## Cs2TeBr4I2 (I4/mmm)
PBEsol results
remark: without LO-TO splitting
highest-frequency Γ mode without LO–TO splitting: 188 cm^-1

## tetragonal Cu1 Ga2 Hf1 Pd1 (I-4m2), with the lattice vectors of HfPdCuSi2
PET-OMat-S (machine-learned potential) results
remark: without LO-TO splitting
highest-frequency Γ mode without LO–TO splitting: 343 cm^-1